Calculated properties

- Al8SiO14 (Pmc21): r²SCAN incompressibility 124 GPa
- Fe$_{2}$RhAu (P4/mmm): r²SCAN C11 240 GPa, C12 173 GPa, C13 149 GPa, C33 269 GPa, C44 97.8 GPa, C66 116 GPa